Computed values

crystal; space group; theory; remark; top zone-centre optical mode [cm-1]
Hf2ReS3Te3; P3m1; rVV10; without LO-TO splitting; 298